| Compound | Symmetry | Functional | Result |
|---|---|---|---|
| Ca₁₂MgAg₆ | Im-3, No. 204 | r²SCAN | permittivity at 633 nm (ε1) -9.7; permittivity at 633 nm (ε2) 7.0 |
| C2H6O6P2Pu | P21/c | r2SCAN+rVV10 | bulk modulus 20 GPa |
| MoNi12Ge3 | P4/mmm | r²SCAN | interband ε2 (3 eV) 14; interband ε2 (5 eV) 8.5 |
| Cu₅Au₆Ge | Cmmm, No. 65 | r²SCAN | mean Bader basin volume (Cu) 11.1 Å³; mean Bader basin volume (Au) 18.4 Å³; mean Bader basin volume (Ge) 14.0 Å³ |
| Na₅V₂N₅ | C2/m, No. 12 | r²SCAN | electron density of states mass 7.4 m_e; effective density of conduction states at 300 K 5.1e+20 per cm³; distance to the next conduction band 0.01 eV; hole mass 1.7 m_e; hole density of states mass 8.2 m_e; effective density of valence states at 300 K 5.9e+20 per cm³ |
| BiClF₂ | Cmcm, No. 63 | r2SCAN shifted to the HSE06 gap + spin-orbit coupling | onset of direct absorption at 1 per μm 3.84 eV; calculated onset above band gap 0.07 eV; onset of direct absorption at 10 per μm 3.92 eV; direct absorption at 589 nm 0.00 per μm; efficiency of an ideal solar cell 0.5 μm thick by direct absorption 0.2 % |
| Ba₂Pt₄In₃ | Cmce, No. 64 | r²SCAN | states at the Fermi level per eV per atom of its element (Ba 5d) 0.36; states at the Fermi level per eV per atom of its element (Pt 5d) 0.23; states at the Fermi level per eV per atom of its element (In 5s) 0.072; states at the Fermi level per eV per atom of its element (In 5p) 0.40 |
| Ba₂PdIrO₆ | I4/m, No. 87 | r²SCAN | electron effective mass 2.10 electron masses |